First-principles data

compound & case & theory & shortest intermolecular Ga-C contact [Å] \\
\hline
solid Ga2(C7H8NO)2(Me)4 (C7H8NO has SMILES CC([O-])c1ccccn1) & molecular crystal, sp. gr. P2/c, Z(primitive) = 2 & rev-vdW-DF2 & 4.23 \\